{"formula": "corundum (alumina)", "case": "W-for-Al substitution (W_Al), in the q = +3 charge state", "xc": "DFT (PBEsol)", "W-O bond length (3 nearest O atoms) [angstrom]": 1.85, "spring constant along the W–O axis for each of the 3 nearest O atoms [eV/Å²]": 21.4, "4th to 6th shortest W–O interatomic distance [angstrom]": 1.98, "bond-stretching force constant k between W and its 4th through 6th closest O atoms [eV/Å²]": 10.0}
{"formula": "beta-Ga2O3", "sg": "C2/m", "case": "W on Ga's site, octahedral Ga site, charge +3", "xc": "DFT (r2SCAN)", "W-O bond length (2 nearest O atoms) [angstrom]": 1.85, "spring constant along the W–O axis for each of the 2 nearest O atoms [eV/Å²]": 19.2, "distance between W and its 3rd closest O neighbor [angstrom]": 1.92, "W–O bond-stretching force constant k (3rd closest O atom) [eV/Å²]": 11.2, "4th shortest W–O interatomic distance [angstrom]": 1.94, "spring constant along the line from tungsten to the 4th closest oxygen atom [eV/Å²]": 10.2}